Simulation summary

| crystal | symmetry | theory | remark | net magnetic moment [μB per atom] |
|---|---|---|---|---|
| F6 Mo1 Sc1 | #148 | r2SCAN+U | the magnetic order is undecided | 0.0 |
| Cl2 Cs1 Cu1 | #187 | DFT (PBE) | - | 0.0 |
| C1 Hf3 Pt3 Ti2 | #63 | r2SCAN meta-GGA | - | 0.0 |
| Au1 Eu1 In2 | #63 | DFT (PBE) | - | 1.8 |
| cubic perovskite SrTaO3 | #221 | HSE06 hybrid DFT | - | 0.0 |
| CuSeO4·H2O | #2 | r2SCAN meta-GGA | - | 0.0 |
| Cl1 Fe1 N3 O3 | #186 | r2SCAN+rVV10 | - | 0.0 |
| La2 Mn1 O6 V1 | #14 | r2SCAN+U | the magnetic order is undecided | 0.6 |
| Fe2 Na1 O6 Pb1 | #149 | r2SCAN meta-GGA | the magnetic order is undecided | 0.3 |
| Co3 P4 Y2 | #115 | r2SCAN meta-GGA | the magnetic order is undecided | 0.1 |
| CoRhIr2 | P4/mmm | r2SCAN meta-GGA | - | 0.5 |
| Cu1 P2 Rh1 S6 | #163 | r2SCAN+rVV10 | - | 0.0 |